PtSn3S7Se (R3m)
functional: r2SCAN meta-GGA
density: 5.039 g cm⁻³
mean nearest-neighbour distance: 2.485 Å
unit-cell edge length a: 7.436 Å
lattice constant c: 17.64 Å
mean bond length between the Pt site and its 6 nearest neighbours: 2.404 Å

AgAu2TlTiS4 (P-42m)
functional: r2SCAN meta-GGA
density: 6.447 g cm⁻³
mean nearest-neighbour distance: 2.459 Å
unit-cell edge length a: 6.032 Å
lattice constant c: 6.245 Å
avg. distance from Ag to its 4 NNs: 2.584 Å
avg. distance from Au to its 4 NNs: 2.532 Å

Ti2Cu (I4/mmm)
functional: r2SCAN meta-GGA
density: 5.799 g cm⁻³
mean nearest-neighbour distance: 2.691 Å
unit-cell edge length a: 2.920 Å
lattice constant c: 10.70 Å
mean bond length between the Ti site and its 12 nearest neighbours: 2.805 Å
experimental value: a = 2.944 Å (MoSi2 type)

SrMgS2 (P4/mmm)
functional: HSE06 hybrid DFT
density: 3.160 g cm⁻³
mean nearest-neighbour distance: 2.844 Å
unit-cell edge length a: 4.033 Å
lattice constant c: 5.688 Å
mean bond length between the Sr site and its 6 nearest neighbours: 2.849 Å

SrPbF4 (R-3m)
functional: r2SCAN meta-GGA
density: 6.124 g cm⁻³
mean nearest-neighbour distance: 2.519 Å
unit-cell edge length a: 4.145 Å
lattice constant c: 20.28 Å
mean bond length between the Pb site and its 8 nearest neighbours: 2.553 Å

Li2HgSiSSe3 (Cm)
functional: HSE06 hybrid DFT
density: 4.597 g cm⁻³
mean nearest-neighbour distance: 2.321 Å
unit-cell edge length a: 8.001 Å
cell length b: 8.087 Å
lattice constant c: 6.941 Å
conventional unit cell angle β: 124.6 deg

Zr2N2O (I4/mmm)
functional: r2SCAN meta-GGA
density: 4.219 g cm⁻³
mean nearest-neighbour distance: 2.043 Å
unit-cell edge length a: 4.014 Å
mean bond length between the Zr site and its 5 nearest neighbours: 2.122 Å

AlGa3P2Sb2 (C2)
functional: HSE06 hybrid DFT
density: 4.624 g cm⁻³
mean nearest-neighbour distance: 2.450 Å
unit-cell edge length a: 12.90 Å
cell length b: 5.810 Å
lattice constant c: 5.809 Å
conventional unit cell angle β: 116.7 deg

Sn4S7Se (Cm)
functional: r2SCAN+D3(BJ)
density: 4.573 g cm⁻³
mean nearest-neighbour distance: 2.580 Å
unit-cell edge length a: 24.19 Å
cell length b: 3.681 Å
lattice constant c: 6.372 Å
conventional unit cell angle β: 95.04 deg

NaRbSeO4 (I-4)
functional: HSE06 hybrid DFT
density: 2.689 g cm⁻³
mean nearest-neighbour distance: 1.915 Å
unit-cell edge length a: 6.056 Å
lattice constant c: 8.466 Å
mean bond length between the Rb site and its 4 nearest neighbours: 2.898 Å

W5Nb4 (C2/m)
functional: r2SCAN meta-GGA
density: 14.26 g cm⁻³
mean nearest-neighbour distance: 2.762 Å
unit-cell edge length a: 10.20 Å
cell length b: 3.212 Å
lattice constant c: 9.683 Å
conventional unit cell angle β: 108.6 deg

Ge5Sb3 (Pm-3m)
functional: r2SCAN meta-GGA
density: 6.585 g cm⁻³
mean nearest-neighbour distance: 2.842 Å
unit-cell edge length a: 5.685 Å
avg. distance from Sb to its 3 NNs: 2.842 Å
avg. distance from Ge to its 3 NNs: 2.842 Å